{"compound": "NaHg", "space_group": "Pm-3m", "method": "r²SCAN", "formation energy per atom [eV per atom]": -0.25, "experiment": "NaHg (phase not stated): formation enthalpy = -11.3 kcal/mol (298 K)"}